First-principles data

1. KLaFe2O6 [P4/mmm]: WC (remark: doubtful) spin polarization around the Fermi energy -30.57 %